Computed values

1. (Al, V) co-doped monoclinic Hf$_{0.5}$Zr$_{0.5}$O$_2$ (P21/c) with 9.38% Al and 9.38% V on the cation sites, stress-free, one quasi-random Hf13Zr13Al3V3O64 cell: r2SCAN+rVV10 effective coordination number of V 4.4, mean bond length of V 1.803 Å, effective coordination number of O 2.9, mean bond length of O 2.042 Å